First-principles data

We ran PBE on a (001)-oriented B1 HfN surface (9.0 Å thick film) and found that its work function is 2.11 eV. Measurements on HfN (Fm-3m) find a work function of 3.7 eV. We ran BLYP on a (110)-oriented FeCoPt2 surface in #47 (8.7 Å thick film) and found that its work function is 4.59 eV. We ran PBE on a (100)-oriented Hf5TiC6 surface in #12 (4.8 Å thick film) and found that its work function is 3.09 eV. We ran rev-vdW-DF2 on a slab cut parallel to the (11-20) plane of HfWC (~8 Å thick, outermost Hf replaced by Ta) and found that its work function is 4.11 eV.